Simulation summary

| Formula | Method | Log10 of the gate leakage [A/cm²] |
|---|---|---|
| SiO₂(0.7 nm)/HfO₂(1.8 nm)/WC heterostructure whose capping and oxygen planes respectively contain 1 Sc and 3 N atoms | Tsu-Esaki tunnelling with the PBEsol/HSE06 barrier and PBEsol band mass | -4.17 |
| TiN/HfO₂ (2.2 nm)/SiO₂ (0.7 nm) stack with 1 Al and 2 Zr in the cap plane, 3 vacancies in the oxygen plane, 4 vacancies in the contact plane and 2 O in the second plane | Tsu-Esaki tunnelling with the PBEsol/HSE06 barrier and PBEsol band mass | -3.50 |